First-principles data

RPBE//rev-vdW-DF2 run on SiH adsorbed on Mo(110), surface cell area 1.12 nm² (remark: the surface itself rearranges) finished: average formation energy per adsorbate at a coverage of 15.2 nm⁻², relative to gas-phase SiH4 and H2 = -0.51 eV
rev-vdW-DF2 run on adlayer of Cp on Si-terminated tetragonal MoSi2(112), surface cell area 1.65 nm² (remark: not checked against measurements; the surface itself rearranges; a forced packing, past saturation) finished: average formation energy per adsorbate at a coverage of 6.1 nm⁻², relative to gas-phase CH4 and H2 = 6.21 eV
optB88-vdW//rev-vdW-DF2 run on CN adsorbed on W(110), surface cell area 1.14 nm² finished: adsorbate formation energy, averaged over all adsorbates at 6.1/nm², with respect to CH4(g), NH3(g) and H2(g) = 0.63 eV, adsorbate formation energy, averaged over all adsorbates at 7.0/nm², with respect to CH4(g), NH3(g) and H2(g) = 0.69 eV
r²SCAN+rVV10//rev-vdW-DF2 run on adlayer of EtCp on Rh(111), surface cell area 1.57 nm² (remark: not checked against measurements; the slab's lower magnetic state isn't used) finished: average formation energy per adsorbate at a coverage of 0.6 nm⁻², relative to gas-phase CH4 and H2 = 5.05 eV, average formation energy per adsorbate at a coverage of 1.3 nm⁻², relative to gas-phase CH4 and H2 = 5.13 eV, average formation energy per adsorbate at a coverage of 1.9 nm⁻², relative to gas-phase CH4 and H2 = 5.19 eV, average formation energy per adsorbate at a coverage of 2.5 nm⁻², relative to gas-phase CH4 and H2 = 5.30 eV, average formation energy per adsorbate at a coverage of 3.2 nm⁻², relative to gas-phase CH4 and H2 = 5.97 eV
rev-vdW-DF2 run on an adlayer of CH3O on Ru(10-11), 0.93 nm² cell finished: adsorbate formation energy, averaged over all adsorbates at 1.1/nm², with respect to CH4(g), H2O(g) and H2(g) = 0.07 eV, adsorbate formation energy, averaged over all adsorbates at 3.2/nm², with respect to CH4(g), H2O(g) and H2(g) = 0.27 eV, adsorbate formation energy, averaged over all adsorbates at 4.3/nm², with respect to CH4(g), H2O(g) and H2(g) = 0.33 eV, adsorbate formation energy, averaged over all adsorbates at 6.5/nm², with respect to CH4(g), H2O(g) and H2(g) = 0.36 eV, adsorbate formation energy, averaged over all adsorbates at 7.6/nm², with respect to CH4(g), H2O(g) and H2(g) = 0.44 eV, adsorbate formation energy, averaged over all adsorbates at 8.6/nm², with respect to CH4(g), H2O(g) and H2(g) = 0.51 eV
RPBE//rev-vdW-DF2 run on adsorbed layer of SiCl on Si-terminated CoSi2(111), surface cell area 1.12 nm² (remark: not checked against measurements; the surface itself rearranges) finished: adsorbate formation energy, averaged over all adsorbates at 11.7/nm², with respect to SiH4(g), HCl(g) and H2(g) = -0.10 eV
RPBE//rev-vdW-DF2 run on an adlayer of OH on Pt(111), 1.29 nm² cell finished: average formation energy per adsorbate at a coverage of 0.8 nm⁻², relative to gas-phase H2O and H2 = 1.13 eV, average formation energy per adsorbate at a coverage of 2.3 nm⁻², relative to gas-phase H2O and H2 = 0.92 eV, average formation energy per adsorbate at a coverage of 9.3 nm⁻², relative to gas-phase H2O and H2 = 0.92 eV, average formation energy per adsorbate at a coverage of 11.7 nm⁻², relative to gas-phase H2O and H2 = 0.97 eV, average formation energy per adsorbate at a coverage of 14.8 nm⁻², relative to gas-phase H2O and H2 = 1.02 eV, average formation energy per adsorbate at a coverage of 16.3 nm⁻², relative to gas-phase H2O and H2 = 1.23 eV
rev-vdW-DF2 run on N adlayer on the mixed Hf/N-terminated HfN(100) surface, surface cell area 1.03 nm² (remark: not checked against measurements; the program warned about an electronic state) finished: average formation energy per adsorbate at a coverage of 1.0 nm⁻², relative to gas-phase N2 = 0.37 eV
RPBE//rev-vdW-DF2 run on adlayer of NiCp on Si-terminated NiSi2(111), surface cell area 1.15 nm² (remark: not checked against measurements; lies above a mixture of thinner and denser layers in rev-vdW-DF2) finished: E_form per adsorbate (mean, 4.3 nm⁻², reference states Ni(s), CH4(g), H2(g)) = 7.16 eV
RPBE//rev-vdW-DF2 run on IrSi(011) (axes b < a < c), Si-terminated, with an atomic N adlayer, surface cell area 1.57 nm² (remark: not checked against measurements; the surface itself rearranges) finished: average formation energy per adsorbate at a coverage of 7.6 nm⁻², relative to gas-phase N2 = 1.03 eV
optB88-vdW//rev-vdW-DF2 run on atomic bromine overlayer on the silicon-terminated (210) face of TiSi (unit cell with b < c < a), surface cell area 0.97 nm² (remark: not checked against measurements; at best metastable in rev-vdW-DF2; may be far too high, as forms that rebuild the surface were set aside) finished: average formation energy per adsorbate at a coverage of 12.3 nm⁻², relative to gas-phase Br2 = -0.96 eV
optB88-vdW//rev-vdW-DF2 run on adlayer of EtCp on Co(0001), surface cell area 0.85 nm² (remark: not checked against measurements) finished: average formation energy per adsorbate at a coverage of 1.2 nm⁻², relative to gas-phase CH4 and H2 = 5.38 eV, average formation energy per adsorbate at a coverage of 2.4 nm⁻², relative to gas-phase CH4 and H2 = 5.55 eV, average formation energy per adsorbate at a coverage of 3.5 nm⁻², relative to gas-phase CH4 and H2 = 6.05 eV, average formation energy per adsorbate at a coverage of 4.7 nm⁻², relative to gas-phase CH4 and H2 = 6.53 eV
optB88-vdW//rev-vdW-DF2 run on an adlayer of SiF on Si/Ti-terminated C54-TiSi2(131) (axes a < b < c), 1.11 nm² cell (remark: not checked against measurements) finished: adsorbate formation energy, averaged over all adsorbates at 14.5/nm², with respect to HF(g), SiH4(g) and H2(g) = -1.09 eV, adsorbate formation energy, averaged over all adsorbates at 16.3/nm², with respect to HF(g), SiH4(g) and H2(g) = -0.85 eV
optB88-vdW//rev-vdW-DF2 run on an adlayer of CH3CH(CH2)CH3 on Al/Co-terminated CoAl(110), 0.91 nm² cell (remark: not checked against measurements; a forced packing, past saturation) finished: average formation energy per adsorbate at a coverage of 6.6 nm⁻², relative to gas-phase CH4 and H2 = 3.48 eV
RPBE//rev-vdW-DF2 run on CH3C adsorbed on Ni(111), surface cell area 0.85 nm² (remark: not checked against measurements) finished: average formation energy per adsorbate at a coverage of 9.4 nm⁻², relative to gas-phase CH4 and H2 = 2.52 eV, average formation energy per adsorbate at a coverage of 10.6 nm⁻², relative to gas-phase CH4 and H2 = 2.88 eV
r²SCAN+rVV10//rev-vdW-DF2 run on an adlayer of RuCp on Al-terminated RuAl(100), 1.61 nm² cell (remark: not checked against measurements; a forced packing, past saturation; the program warned about an electronic state) finished: E_form per adsorbate (mean, 5.6 nm⁻², reference states Ru(s), CH4(g), H2(g)) = 7.46 eV
optB88-vdW//rev-vdW-DF2 run on (112) facet of tetragonal WSi2, Si-terminated, with adsorbed NH2, surface cell area 1.24 nm² (remark: not checked against measurements; the surface itself rearranges; may be far too high, as forms that rebuild the surface were set aside) finished: average formation energy per adsorbate at a coverage of 16.9 nm⁻², relative to gas-phase NH3 and H2 = -0.22 eV
optB88-vdW//rev-vdW-DF2 run on atomic Cl adlayer on the Sc/Si-terminated ScSi(010) surface (c < a < b), surface cell area 1.16 nm² (remark: not checked against measurements; the program warned about an electronic state) finished: average formation energy per adsorbate at a coverage of 0.9 nm⁻², relative to gas-phase Cl2 = -3.51 eV, average formation energy per adsorbate at a coverage of 3.4 nm⁻², relative to gas-phase Cl2 = -3.46 eV, average formation energy per adsorbate at a coverage of 5.2 nm⁻², relative to gas-phase Cl2 = -3.30 eV, average formation energy per adsorbate at a coverage of 6.9 nm⁻², relative to gas-phase Cl2 = -3.20 eV, average formation energy per adsorbate at a coverage of 7.7 nm⁻², relative to gas-phase Cl2 = -3.02 eV
RPBE//rev-vdW-DF2 run on an adlayer of N(CH3)2 on Al/Ni-terminated NiAl(110), 0.94 nm² cell (remark: not checked against measurements; a forced packing, past saturation; may be far too high, as forms that rebuild the surface were set aside) finished: adsorbate formation energy, averaged over all adsorbates at 8.5/nm², with respect to CH4(g), NH3(g) and H2(g) = 5.23 eV
optB88-vdW//rev-vdW-DF2 run on CN adsorbed on Cu(111), surface cell area 0.9 nm² finished: adsorbate formation energy, averaged over all adsorbates at 1.1/nm², with respect to CH4(g), NH3(g) and H2(g) = 2.61 eV, adsorbate formation energy, averaged over all adsorbates at 4.4/nm², with respect to CH4(g), NH3(g) and H2(g) = 2.69 eV, adsorbate formation energy, averaged over all adsorbates at 5.5/nm², with respect to CH4(g), NH3(g) and H2(g) = 2.73 eV, adsorbate formation energy, averaged over all adsorbates at 8.9/nm², with respect to CH4(g), NH3(g) and H2(g) = 2.91 eV, adsorbate formation energy, averaged over all adsorbates at 10.0/nm², with respect to CH4(g), NH3(g) and H2(g) = 3.06 eV
optB88-vdW//rev-vdW-DF2 run on layer of atomic oxygen adsorbed on the nitrogen-terminated (10-11) face of ε-TaN, surface cell area 1.12 nm² (remark: not checked against measurements; the surface itself rearranges; the thin slab's top layer has slid) finished: average formation energy per adsorbate at a coverage of 12.5 nm⁻², relative to gas-phase O2 = -3.59 eV
r²SCAN+rVV10//rev-vdW-DF2 run on an adlayer of SiH3 on Ni/Si-terminated NiSi(010) (axes b < a < c), 1.16 nm² cell (remark: not checked against measurements) finished: average formation energy per adsorbate at a coverage of 3.5 nm⁻², relative to gas-phase SiH4 and H2 = -1.06 eV, average formation energy per adsorbate at a coverage of 4.3 nm⁻², relative to gas-phase SiH4 and H2 = -1.06 eV, average formation energy per adsorbate at a coverage of 5.2 nm⁻², relative to gas-phase SiH4 and H2 = -1.03 eV, average formation energy per adsorbate at a coverage of 6.9 nm⁻², relative to gas-phase SiH4 and H2 = -0.87 eV
rev-vdW-DF2 run on CH3CH(CH2)CH3/γ-TiAl(110) (Al-terminated), surface cell area 1.37 nm² (remark: not checked against measurements; the surface itself rearranges; at best metastable in rev-vdW-DF2) finished: average formation energy per adsorbate at a coverage of 5.8 nm⁻², relative to gas-phase CH4 and H2 = 2.88 eV
rev-vdW-DF2 run on an adlayer of NH on Ir(211), 1.09 nm² cell (remark: at best metastable in rev-vdW-DF2) finished: average formation energy per adsorbate at a coverage of 12.8 nm⁻², relative to gas-phase NH3 and H2 = 0.53 eV